Calculated properties

We ran r2SCAN+D3(BJ) on trigonal ordered ZrS<sub>0.5</sub>SeTe<sub>0.5</sub> in #156 and found that its average volume per atom is 26.1 Å³/atom.
When tetragonal Sc<sub>4</sub>ZrN<sub>4</sub> in #87 is calculated with WC (remark: doubtful: it includes the strain energy of another functional's geometry), the formation energy from the elements is -1.87 eV/atom.
When tetragonal LiKSO<sub>4</sub> in #82 is calculated with PBEsol, the m<sub>e</sub>* is 0.62 m_e.
We ran HSE12 on rhombohedral VFeF<sub>6</sub> in #148 (remark: doubtful) and found that its theoretical bandgap energy is 3.49 eV.
We ran PBEsol on trigonal CaLaPd<sub>2</sub>As<sub>2</sub> in #164 and found that its intrinsic resistivity at 300 K is 21.9 μΩ cm.
We ran AM05 on rhombohedral TiNbC<sub>2</sub> in #166 and found that its average volume per atom is 10.4 Å³/atom.
When monoclinic ordered Mg<sub>0.25</sub>Hg<sub>0.25</sub>Zn<sub>0.5</sub>Te<sub>0.5</sub>Se<sub>0.5</sub> in #5 is calculated with AM05, the hole conductivity effective mass (directional harmonic mean) is 0.225 m_e and the mixing energy relative to MgHgZn<sub>2</sub>Se<sub>4</sub> and MgHgZn<sub>2</sub>Te<sub>4</sub> in the I-42m structure is 8.536 meV per atom.
We ran PBE0 on cubic RbYRuH<sub>6</sub> in #216 (on the lattice of KYRuH6) and found that its theoretical bandgap energy is 4.28 eV.